Q: What does HISS give for C<sub>4</sub>H<sub>5</sub>BrN<sub>2</sub>O [No. 2] (under 4 GPa)?
A: The calculated minimum direct band gap is 4.970 eV.

Task: estimate the GGA-PBEsol result for Y<sub>2</sub>Ag<sub>4</sub>In<sub>3</sub> [No. 164].
Answer: atomic volume 20.8 A^3/atom

Q: What does TPSS give for Fe<sub>2</sub>Co<sub>2</sub>Ni [No. 160] (ε<sub>biax</sub> = -1.2% in the (0001) plane)?
A: The net magnetic moment μ is 1.76 μ_B/atom.

Task: estimate the r²SCAN result for chalcopyrite lithium indium disulfide.
Answer: ΔE<sub>f</sub> -1.15 eV/atom

Q: What does PBEsol+DMFT give for hexagonal strontium nickelate [No. 194]?
A: The calculated band gap is 1.94 eV.

Q: What does HISS give for PtN2 [Pa-3] (+0.8% biaxial strain in the (001) plane)?
A: The calculated band gap is 3.21 eV.

Task: estimate the r²SCAN result for ordered Ba<sub>0.5</sub>Sr<sub>0.5</sub>Al<sub>2</sub>O<sub>4</sub> [No. 162].
Answer: atomic volume 13.6 A^3/atom

Q: What does LDA give for PSiF<sub>7</sub> [No. 2]?
A: The calculated minimum direct band gap is 3.737 eV.